1. a bilayer of α-In2Se3-type In2S3 (fourfold side up) on α-In2Se3-type In2S3 (fourfold side down) midway between AbBcA BaCcB and AbBcA CbAaC stacking, at -4% biaxial strain, sites lettered from the bottom, anions in capitals: DFT-LDA (remark: not checked against measurements; a layer's own planes slip at some shifts, so it may keep its form only by symmetry) energy relative to AbBcA BaCcB stacking 16.46 meV per unit cell, interlayer spacing between the facing atomic planes 2.977 Å